We ran rev-vdW-DF2 on the band of the C-H stretch of CH3 bonded to three Mo (the 3rd highest in wavenumber of 3 such; one mode per cell) at the reacting site after the step InMe3 → InMe2* + Me* on bare Mo(110) (1.1 nm² cell) (remark: such values missed their lab check in r2SCAN+rVV10; the product may have lower forms) and found that its harmonic wavenumber is 2587 cm-1.

When the band of the Hf-N stretch of NH2 bonded to Hf (the higher in wavenumber of 2 such; one mode per cell) at the reacting site after the step N-HfCl2(NH2)* + NH3 → N-HfCl(NH2)2* + HCl (earlier: HfCl4 binds at N-H and loses Cl as HCl, then NH3 replaces the grafted group's Cl with NH2, releasing HCl) on β-Si3N4(0001) with 6.0 NH2/nm² and 6.0 NH/nm² (1.5 nm² cell) is calculated with rev-vdW-DF2 (remark: such values missed their lab check in r2SCAN+rVV10; the product may have lower forms; less sure, as it couples to atoms that were held), the harmonic wavenumber is 536 cm-1.

We ran PBEsol at r²SCAN's lattice on a complex of vanadium at the silicon position and a hydrogen interstitial in 4H-SiC in P6_3mc (4H polytype, charge -1, nearly C3v symmetry, local vibrational mode: the highest of 3, mainly a stretch of V-H) and found that its harmonic wavenumber is 1724 cm-1.

When the band of the O-H stretch of OH bonded to two Al (one mode per cell) at the reacting site before the step O-SiMe3* + Al2Me6 → O-Al2Me5* + SiMe4 (earlier: SiMe3(NMe2) binds at O-H and loses NMe2 as HNMe2) on hydroxylated alpha-Al2O3 (0001) carrying 15.3 × 10¹⁴ bridging OH/cm² (1.4 nm² cell) is calculated with PBEsol (remark: such values missed their lab check in r2SCAN+rVV10), the harmonic wavenumber is 3757 cm-1.

When the band of the symmetric Mo-O stretch of O bonded to Ir and Mo (one mode per cell) at the reacting site before the step MoO2Cl* → MoO2* + Cl* (earlier: MoO2Cl2 dissociates at its bond to Cl) on clean (111) surface of iridium (1.0 nm² cell) is calculated with PBEsol (remark: such values missed their lab check in r2SCAN+rVV10), the harmonic wavenumber is 797 cm-1.

When the band of the Hf-O stretch of OH bonded to Hf (mixed with the bend of OH bonded to Hf; the higher in wavenumber of 2 such; one mode per cell) at the reacting site before the step Hf-O-H* + HfCl4 → Hf-O-HfCl3* + HCl (earlier: HfCl4 binds at O-H and loses Cl as HCl, then H2O replaces the grafted group's Cl with OH, releasing HCl (three times)) on hydroxylated α-cristobalite SiO2(101) (single silanols, 4.9 OH/nm²) (1.6 nm² cell) is calculated with rev-vdW-DF2 (remark: such values missed their lab check in r2SCAN+rVV10; less sure, as it couples to atoms that were held), the harmonic wavenumber is 609 cm-1.

We ran PBEsol at r²SCAN's lattice on Si on C's site next to interstitial C in C in Fd-3m (charge +1, C1 but nearly Cs symmetry, local vibrational mode: the highest of 3, mainly a stretch of C-C) and found that its harmonic wavenumber is 1876 cm-1.

We ran PBEsol on the band of the W-F stretch of F bonded to W (the lower in wavenumber of 2 such; one mode per cell) at the reacting site after the step O-H* + O-WF5* → (O)2WF4* + HF (earlier: WF6 binds at O-H and loses F as HF) on amorphous InGaZnO4 with 6.9 OH per nm² (1.2 nm² cell) (remark: such values missed their lab check in r2SCAN+rVV10; one small patch, and a learned potential made the glass; the product may have lower forms) and found that its harmonic wavenumber is 605 cm-1.

When the lanthanum-hydrogen pair (La_Ca–H_i) in cubic CaF2 (charge 0, C4v symmetry, local vibrational mode: the highest of 2, mainly a stretch of La-H) is calculated with PBEsol at r²SCAN's lattice, the harmonic wavenumber is 1057 cm-1.

When P on Ga's site in zinc-blende GaP in F-43m (charge +1, Td symmetry, local vibrational mode: the 2nd highest of 2, 3-fold degenerate, in a phonon gap) is calculated with r2SCAN (remark: its lab check passed, but had no case like this; the cell may be too small), the harmonic wavenumber is 276 cm-1 and the harmonic wavenumber (64-site cell, one k-point) is 267 cm-1.

We ran r2SCAN on the aluminum-boron pair (Al_Ga–B_Ga) in hexagonal GaN (charge +1, Cs symmetry, local vibrational mode: the 2nd highest of 10 found about its light atoms) (remark: further local modes may be missing) and found that its harmonic wavenumber is 908 cm-1 and its harmonic wavenumber (¹⁰B in place of ¹¹B at the defect's B) is 937 cm-1.

When the arsenic-oxygen pair (As_Ga–O_As) in cubic GaAs (charge +1, C3v symmetry, local vibrational mode: the only one, 2-fold degenerate) is calculated with r2SCAN, the harmonic wavenumber is 422 cm-1, the harmonic wavenumber (64-site cell, one k-point) is 424 cm-1 and the harmonic wavenumber (¹⁸O in place of ¹⁶O at the defect's O) is 400 cm-1.

We ran rev-vdW-DF2 on the band of the C-H stretch of CH bonded to two C and Ru (the higher in wavenumber of 2 such; 5 modes per cell) at the reacting site after the step RuCp2 → Ru(C5H5)* + C5H5* on bare Ru(0001) (1.0 nm² cell) (remark: such values missed their lab check in r2SCAN+rVV10; the product may have lower forms) and found that its harmonic wavenumber (intensity-weighted mean) is 3153 cm-1.

We ran r²SCAN+rVV10 on the band of the symmetric Hf-O stretch of OH bonded to two Hf (mixed with the bend of OH bonded to two Hf; Hf-O stretch of OH bonded to two Hf; 2 modes per cell) at the reacting site after the step O-H* + HfCl4 → O-HfCl3* + HCl on hydroxylated m-HfO2(-111) with 2.3 terminal and 2.3 bridging OH groups per nm² (1.3 nm² cell) (remark: such values missed their lab check in r2SCAN+rVV10; the product may have lower forms; less sure, as it couples to atoms that were held) and found that its harmonic wavenumber (intensity-weighted mean) is 489 cm-1 and its harmonic wavenumber with D in place of H is 445 cm-1.

We ran r2SCAN on the carbon-yttrium pair (C_O–Y_Zr) in monoclinic ZrO2 (charge +3, at a 3-fold site of O, C1 symmetry, local vibrational mode: the 2nd highest of 3, mainly a stretch of O-C) (remark: its lab check passed, but had no case like this) and found that its harmonic wavenumber is 1174 cm-1, its harmonic wavenumber (¹³C in place of ¹²C at the defect's C) is 1144 cm-1 and its harmonic wavenumber (¹⁸O in place of ¹⁶O at an O 1.32 Å from the defect's C) is 1156 cm-1.

We ran rev-vdW-DF2 on the band of the Si-H stretch of SiH bonded to three Si (one mode per cell) at the reacting site after the step H2O(g) → OH* + H* (at the two atoms of one dimer (bare Si and bare Ge)) on Si(001)-(2×1) slab with the remaining surface sites passivated by hydrogen (2.4 nm² cell) (remark: the product may have lower forms) and found that its harmonic wavenumber is 2060 cm-1.

We ran r²SCAN+rVV10 on the band of the symmetric C-H stretch of CH3 bonded to Si (3 modes per cell) at the reacting site after the step SiMe3Cl → SiMe3* + Cl* on bare TiN(100) surface with no adsorbates (1.2 nm² cell) (remark: such values missed their lab check in r2SCAN+rVV10; the product may have lower forms) and found that its harmonic wavenumber (intensity-weighted mean) is 2969 cm-1, its anharmonic wavenumber (Morse estimate) is 2840 cm-1 and its harmonic wavenumber with D in place of H is 2140 cm-1.

When the band of the S-H stretch of SH bonded to Zn (one mode per cell) at the reacting site before the step S-H* + HfCl4 → S-HfCl3* + HCl on zinc-blende ZnS(110) slab bearing two intact H2S, one SH and one H for every three surface Zn atoms (1.2 nm² cell) is calculated with rev-vdW-DF2, the harmonic wavenumber is 2544 cm-1.

When the nitrogen-vacancy pair (N_O–V_O) in hafnon (HfSiO4) (charge +2, Cs symmetry, local vibrational mode: the only one, mainly a stretch of Si-N, in a phonon gap) is calculated with PBEsol at r²SCAN's lattice (remark: its lab check passed, but had no case like this), the harmonic wavenumber is 802 cm-1.

We ran r2SCAN on the aluminum-vacancy pair (Al_Sc–V_Sc) in bixbyite Sc2O3 (charge 0, C1 symmetry, local vibrational mode: the 2nd highest of 2 found about its light atoms, mostly of atoms other than the defect's Al and O) (remark: its lab check passed, but had no case like this; may lie within the host's longitudinal optical band) and found that its harmonic wavenumber is 725 cm-1 and its harmonic wavenumber (¹⁸O in place of ¹⁶O at an O 1.81 Å from the defect's Al) is 715 cm-1.

When a hydrogen interstitial in cuprite Cu2O (charge 0, D2d symmetry, further mode above the host's phonon bands: the only one, largest on an H with 4 Cu as neighbours) is calculated with r2SCAN, the harmonic wavenumber is 661 cm-1.

When the band of the Ge-O stretch of OH bonded to Ge (4 modes per cell) at the reacting site before the step O-H* + SiMe3(NMe2) → O-SiMe3* + HNMe2 on OH/H-terminated Ge(100)-(2×1) (one of each per dimer, all OH on the same side of the dimer row) (1.3 nm² cell) is calculated with rev-vdW-DF2, the harmonic wavenumber (intensity-weighted mean) is 619 cm-1.

When Y on La's site next to interstitial H in hexagonal La2O3 in P-3m1 (charge +1, C1 symmetry, local vibrational mode: the 2nd highest of 3, a bend or wag of H across its bond to O) is calculated with PBEsol at r²SCAN's lattice, the harmonic wavenumber is 1144 cm-1.

When the band of the symmetric Cu-O stretch of O bonded to three Cu and Ru (2 modes per cell) at the reacting site after the step RuO4 → RuO3* + O* on clean (111) surface of copper (0.9 nm² cell) is calculated with PBEsol (remark: such values missed their lab check in r2SCAN+rVV10; the product may have lower forms), the harmonic wavenumber (intensity-weighted mean) is 358 cm-1.